4H-SiC:Be (P63mc, 1.56% of C sites, [Be] = 7.6×10²⁰ cm⁻³), periodically repeated neutral dopants, k site coordinated by 4 Si, r2SCAN lattice constants of the pristine host, site symmetry 3m, no SOC by LAK on r2SCAN geometries (remark: not checked against measurements; another form is close in energy, and other methods may prefer it; the valence band edge is ill-defined) → computed mean energy of the lowest minority-spin impurity band in the gap (above the valence band edge) 0.84 eV, computed bottom of the lowest minority-spin impurity band in the gap (above the valence band edge) 0.73 eV, computed top of the lowest minority-spin impurity band in the gap (above the valence band edge) 0.97 eV, filling of the lowest minority-spin impurity band in the gap 100 %, share on Be of the lowest minority-spin impurity band in the gap 28 %, share on Be's neighbors of the lowest minority-spin impurity band in the gap 30 %
4H-SiC (P63mc) with Cd on 6.25% of the Si sites (3.0×10²¹ cm⁻³), periodic array of neutral dopants, site beside 4 C (hexagonal), at the undoped r2SCAN lattice, site symmetry 3m, no spin-orbit coupling by LAK on r2SCAN geometries (remark: not checked against measurements; another form is close in energy, and other methods may prefer it; the valence band edge is ill-defined) → computed mean energy of the lowest minority-spin impurity band in the gap (above the valence band edge) 0.46 eV, computed bottom of the lowest minority-spin impurity band in the gap (above the valence band edge) 0.12 eV, computed top of the lowest minority-spin impurity band in the gap (above the valence band edge) 1.27 eV, filling of the lowest minority-spin impurity band in the gap 79 %, share on Cd of the lowest minority-spin impurity band in the gap 22 %, share on Cd's neighbors of the lowest minority-spin impurity band in the gap 46 %
AlN in the P63mc structure containing 6.7×10²⁰ carbon impurities per cubic centimeter on 1.39% of the aluminum lattice positions, q = 0 dopants in a periodic supercell, undoped-host r2SCAN lattice parameters, site symmetry Cs, scalar-relativistic by TASK on r2SCAN geometries (remark: not checked against measurements; another form is close in energy, and other methods may prefer it) → computed mean energy of the lowest minority-spin impurity band in the gap (above the valence band edge) 1.00 eV, computed bottom of the lowest minority-spin impurity band in the gap (above the valence band edge) 0.99 eV, computed top of the lowest minority-spin impurity band in the gap (above the valence band edge) 1.01 eV, filling of the lowest minority-spin impurity band in the gap 100 %, share on C of the lowest minority-spin impurity band in the gap 0.0 %, share on C's neighbors of the lowest minority-spin impurity band in the gap 69 %
3C-SiC crystal (F-43m) with 1.5×10²¹ manganese atoms per cubic centimeter incorporated on 3.12% of its carbon sites, q = 0 dopants in a periodic supercell, undoped-host r2SCAN lattice parameters, site symmetry Cs, scalar-relativistic by HSE06 on r2SCAN geometries (remark: not checked against measurements; another form is close in energy, and other methods may prefer it) → computed mean energy of the lowest minority-spin impurity band in the gap (above the valence band edge) 0.37 eV, computed bottom of the lowest minority-spin impurity band in the gap (above the valence band edge) 0.30 eV, computed top of the lowest minority-spin impurity band in the gap (above the valence band edge) 0.54 eV, filling of the lowest minority-spin impurity band in the gap 100 %, share on Mn of the lowest minority-spin impurity band in the gap 50 %, share on Mn's neighbors of the lowest minority-spin impurity band in the gap 17 %